crystal; space group; theory; formation energy [eV/atom]
Lu4S4TeSe; C2/m; hybrid DFT (HSE06); -2.1